DFT results

ferroelectric orthorhombic HfO2, H_i–Y_Hf, charge -1, spin 1/2, about C1 symmetry, nucleus: Hf with 7 O at 2.01 to 2.27 Å and 1 H at 2.18 Å, 2.18 Å from the atom with the most spin / PBEsol on HSE06 geometries (remark: this charge is never the stable one; the electron may be partly the host's own; the isotropic part lacks core polarization) / isotropic component of the ¹⁷⁷Hf hyperfine tensor 19.6 MHz / ¹⁷⁷Hf dipolar HFC A_dip (A∥ = A_iso + 2A_dip) 8.10 MHz
HfZrO4 (space group Pc), La on Zr's site next to N on O's site, polar orthorhombic phase, Hf and Zr in alternate (001) planes, charge +1, spin 1/2, on the O site with 2 Hf and 2 Zr at a mean 2.19 Å, about C1 symmetry, nucleus: Hf with 7 O at 1.99 to 2.45 Å and 1 N at 2.14 Å, 2.14 Å from the atom with the most spin / r2SCAN on HSE06 geometries (remark: the isotropic part lacks core polarization) / isotropic component of the ¹⁷⁷Hf hyperfine tensor -18.5 MHz / ¹⁷⁷Hf dipolar HFC A_dip (A∥ = A_iso + 2A_dip) -0.41 MHz